First-principles data

PET-OMat-S (machine-learned potential) predicts that CoPt2Cu in P4/mmm, tetragonal has a volume per atom of 13.7 A^3/atom.